DFT results

| Formula | Symmetry | Case | Method | Remark | Result |
|---|---|---|---|---|---|
| Mo2N4Sc | P6_3/mmc | (0001) surface plane | DFT-r2SCAN | - | surface energy per unit area 0.82 J m-2 |
| Sb(N3)3 | P-1 | (110) surface | r2SCAN+rVV10 | - | surface energy per unit area 0.22 J m-2 |
| Be4N4Pa | I4_1/amd | - | DFT-HSE06 | - | calculated electronic band gap 0.57 eV |
| CuO3Ta | C2/m | - | DFT-PBEsol | - | ΔH_f -2.10 eV/atom |
| Ge10In6Ni10Pb | Amm2 | (010) surface plane, alternate slab termination, spin-restricted | DFT-PBEsol | - | surface energy per unit area 0.41 J m-2 |
| Au2CuHg2 | Cmmm | (061) surface plane | DFT-r2SCAN | perhaps lowered by a distortion | surface energy per unit area 0.67 J m-2 |
| Sr2GeAs2 | Pmc21 | - | r2SCANh | - | ΔH_f -0.93 eV/atom |
| In14O24SrTc | P-1 | - | DFT-HSE06 | - | calculated minimum direct band gap 2.18 eV |
| WMoS4 | Pmma | - | rev-vdW-DF2 | - | mass density 6.28 g/cm3; energy above the lowest-energy combination of other phases -2 meV atom⁻¹ |
| Cr2Ni5O8 | P-3 | - | DFT-r2SCAN | - | largest atom-resolved magnetic moment 2.40 μ_B; magnetisation μ_0M 0.00 T; energy by which FM order is favored over the best competing order -115 meV per magnetic atom |
| Mo3O2S4 | Cm | - | DFT-r2SCAN | - | ΔH_f -1.30 eV/atom |
| Cs3K(TeO3)2 | P-3 | - | r2SCAN+rVV10 | - | mass density 4.66 g/cm3; energy above the lowest-energy combination of other phases 13 meV atom⁻¹; crystal binding energy relative to isolated atoms 3.77 eV/atom |
| Br5Ca4P | P2_1/m | - | r2SCAN+rVV10 | - | mass density 3.24 g/cm3; energy above the lowest-energy combination of other phases 37 meV atom⁻¹; crystal binding energy relative to isolated atoms 4.07 eV/atom |
| CsF8Ga4H3O4 | Cm | - | DFT-r2SCAN | - | net magnetic moment μ 0.00 μB per atom |
| As2O7Si2 | P-1 | - | r2SCAN+rVV10 | - | G-modulus 7 GPa; Young's modulus of elasticity 17 GPa |
| monoclinic Ga2Se3 | - | - | DD-r2SCANH with spin-orbit coupling | - | smallest vertical gap relative to the band gap E_g, both from DD-r2SCANH 0.00 eV |